Simulation summary

| crystal | symmetry | case | theory | shortest Ge–Ge distance [angstrom] | d_min(Ge–Rh) [angstrom] | shortest Rh–Rh distance [angstrom] |
|---|---|---|---|---|---|---|
| rhodium (Rh) | No. 225 | randomly distributed substitutional Ge on Rh sites, concentration of 5.8 per 100 host sites | PBEsol | 2.92 | 2.54 | 2.62 |